First-principles data

Within r2SCAN, Ir solute at the Σ5(310)[001] STGB in bcc Mo (solute swapped for a Mo atom 1.2 Å from the plane of the boundary, one per 0.78 nm² of boundary area) (remark: this method missed its lab check) is found to have a segregation energy from a substitutional site in bulk Mo (negative if bound) of -0.85 eV.